Computed values

ωB97M-V//ωB97X-D3(BJ) gives the gas-phase dissociative electron attachment e⁻ + SiBr(NMe2) → Si(NMe2) + Br⁻ (remark: not checked against measurements) a thermochemical threshold energy at 0 K of 0.60 eV. ωB97M-V//ωB97X-D3(BJ) gives e + TiOBr2 → O + TiBr2+ + 2e (dissociative ionization, gas phase) (remark: not checked against measurements; unsure, as CCSD(T) disagrees) a thermochemical threshold energy at 0 K of 14.33 eV. r2SCAN-D4//ωB97X-D3(BJ) gives the gas-phase ion-pair formation e⁻ + HtBu-amd → (CH3)3CNHC(CH2)NC(CH3)3⁺ (rearranged) + H⁻ + e⁻ (parent molecule: N,N'-di-tert-butylacetamidine) (remark: not checked against measurements) a thermochemical threshold energy at 0 K of 9.06 eV. PBE0-D3(BJ)//ωB97X-D3(BJ) predicts that the gas-phase dissociative ionization e⁻ + PGMEA → CH3CHOC(O)CH3⁺ + CH2OMe + 2 e⁻ (parent molecule: 1-methoxy-2-propyl acetate) has a thermochemical threshold energy at 0 K of 10.12 eV. r2SCAN-D4//ωB97X-D3(BJ) gives e + Al(SiH3)Cl2 → Cl + Al(SiH3)Cl+ + 2e (dissociative ionization, gas phase) (remark: not checked against measurements) a thermochemical threshold energy at 0 K of 11.86 eV. ωB97M-V//ωB97X-D3(BJ) gives the gas-phase dissociative electron attachment e⁻ + GeMe(OH) → Ge(OH)⁻ + CH3 (remark: not checked against measurements) a thermochemical threshold energy at 0 K of 2.25 eV. ωB97M-V//ωB97X-D3(BJ) gives the gas-phase dissociative electron attachment e⁻ + Nb(NtBu)F3 → Nb(NtBu)F2 + F⁻ (remark: not checked against measurements) a thermochemical threshold energy at 0 K of 2.81 eV. r2SCAN-D4//ωB97X-D3(BJ) gives the electron-impact fragmentation of InBr3 gas into the cation InBr2⁺ and the atomic anion Br⁻ (remark: not checked against measurements) a thermochemical threshold energy at 0 K of 7.72 eV. ωB97M-V//ωB97X-D3(BJ) predicts that the gas-phase dissociative electron attachment e⁻ + B(OMe)3 → B(OMe)2⁻ + OCH3 (remark: not checked against measurements) has a thermochemical threshold energy at 0 K of 5.25 eV. ωB97M-V//ωB97X-D3(BJ) gives the gas-phase dissociative electron attachment e⁻ + Hf(NMe2)3(OiPr) → Hf(NMe2)3⁻ + OiPr (remark: not checked against measurements) a thermochemical threshold energy at 0 K of 5.31 eV. r2SCAN-D4//ωB97X-D3(BJ) gives the ionizing collision of an electron with a free TaCl2Br3 molecule producing TaClBr3 + Cl⁺ + 2e (remark: not checked against measurements) a thermochemical threshold energy at 0 K of 16.72 eV. r2SCAN-D4//ωB97X-D3(BJ) gives the gas-phase dissociative ionization e⁻ + SiMe2Cl2 → SiMeCl2⁺ + CH3 + 2 e⁻ (remark: not checked against measurements) a thermochemical threshold energy at 0 K of 11.01 eV. PBE0-D3(BJ)//ωB97X-D3(BJ) predicts that gas-phase negative ion formation via e⁻ + SnOBr → SnBr + O⁻ (remark: not checked against measurements) has a thermochemical threshold energy at 0 K of 1.97 eV. CCSD(T)//ωB97X-D3(BJ) gives electron-induced dipolar dissociation (DD) of an isolated FeF molecule into Fe⁺ and F⁻ (remark: not checked against measurements; a ground state's spin is unsure) a thermochemical threshold energy at 0 K of 9.24 eV. ωB97M-V//ωB97X-D3(BJ) predicts that gas-phase negative ion formation via e⁻ + ZrCl3(NC4H8) → ZrCl2(NC4H8) + Cl⁻ (ligand: pyrrolidino) (remark: not checked against measurements) has a thermochemical threshold energy at 0 K of 1.43 eV. B2GP-PLYP-D3(BJ)//ωB97X-D3(BJ) gives the gas-phase ion-pair formation e⁻ + 1,3-C4H6 → C2H3⁺ + C2H3⁻ + e⁻ (parent molecule: 1,3-butadiene) (remark: not checked against measurements) a thermochemical threshold energy at 0 K of 12.90 eV. B2GP-PLYP-D3(BJ)//ωB97X-D3(BJ) predicts that the gas-phase dissociative electron attachment e⁻ + Rh(iPr-amd)(CO)2 → Rh(CO)2 + iPr-amd⁻ (iPr-amd: N,N'-diisopropylacetamidinato) (remark: not checked against measurements) has a thermochemical threshold energy at 0 K of 2.34 eV. B2GP-PLYP-D3(BJ)//ωB97X-D3(BJ) predicts that e + PBr2 → Br + PBr+ + 2e (dissociative ionization, gas phase) (remark: not checked against measurements) has a thermochemical threshold energy at 0 K of 11.57 eV. r2SCAN-D4//ωB97X-D3(BJ) predicts that the gas-phase dissociative ionization e⁻ + SiMe2(NH2)2 → SiMe(NH2)2 + CH3⁺ + 2 e⁻ (remark: not checked against measurements) has a thermochemical threshold energy at 0 K of 13.78 eV. CCSD(T)//ωB97X-D3(BJ) gives the gas-phase dissociative electron attachment e⁻ + LiCl → Li + Cl⁻ (remark: not checked against measurements) a thermochemical threshold energy at 0 K of 1.26 eV. ωB97M-V//ωB97X-D3(BJ) predicts that the gas-phase ion-pair formation e⁻ + Hf(OiPr)4 → Hf(OiPr)3⁺ + OiPr⁻ + e⁻ (remark: not checked against measurements) has a thermochemical threshold energy at 0 K of 9.16 eV. B2GP-PLYP-D3(BJ)//ωB97X-D3(BJ) predicts that the F⁻ + CF3OCCF2 channel in DEA to gaseous CF3OCF=CF2 (parent molecule: perfluoro(methyl vinyl ether)) (remark: not checked against measurements) has a thermochemical threshold energy at 0 K of 1.84 eV. ωB97M-V//ωB97X-D3(BJ) gives the gas-phase ion-pair formation e⁻ + SiMeBr → SiBr⁺ + CH3⁻ + e⁻ (remark: not checked against measurements) a thermochemical threshold energy at 0 K of 10.21 eV. PBE0-D3(BJ)//ωB97X-D3(BJ) gives the reaction CBr2I(g) + e⁻ → CBrI⁻(g) + Br(g) (remark: not checked against measurements) a thermochemical threshold energy at 0 K of 0.42 eV.